We ran transition-state theory on rev-vdW-DF2//r2SCAN+rVV10 on MoO2Cl2 adsorbed on a full inhibitor layer of aniline (bound by aniline + OH* → C6H6N* + H2O; 2.7 per nm²) on amorphous TiO₂ film surface with an areal OH density of 4.1/nm² (1.46 nm² supercell, gas pressure 10 Pa) (remark: not checked against measurements; one patch of a glass that a learned potential made; with estimated vibrations) and found that its log10(equilibrium coverage) of the molecularly adsorbed species at 400 °C, as a fraction of sites and with reactions neglected is -4.5. When tris(acetylacetonato)ruthenium adsorbed on a full inhibitor layer of (dimethylamino)trimethylsilane (bound by SiMe3(NMe2) + H* → SiC3H9* + C2H7N; 0.7 per nm²) on methylated amorphous SiO₂ as a model for SiOCH, with 2.8 Si–CH₃ nm⁻² and 1.4 OH nm⁻² (1.45 nm² supercell, gas pressure 10 Pa) is calculated with transition-state theory on HSE06-D3(BJ)//r2SCAN+rVV10 (remark: not checked against measurements; crowded by its periodic images; one patch of a glass that a learned potential made; the slab may have a lower form; with estimated vibrations), the log10(equilibrium coverage) of the molecularly adsorbed species at 250 °C, as a fraction of sites and with reactions neglected is -4.3.